Calculated properties

monoclinic V$_{2}$NiS$_{4}$ in C2/m was studied in MACE-MPA-0 (machine-learned potential), where its volume equals 14.8 Å³/atom.
Within LAK, orthorhombic lithium cyanide (LiCN) in Pnma (under +1.2% shear between [001] and [010]) is found to have a calculated minimum vertical band gap of 6.155 eV.
Within DFT-PBEsol, CrS in P63/mmc (remark: not the ground state) is found to have a compression modulus of 93 GPa.
hexagonal CdNaCO$_{3}$F in P$\bar{6}$m2 was studied in DFT-PBEsol (remark: doubtful), where its orientationally averaged effective hole mass (harmonic average) equals 6.253 m₀.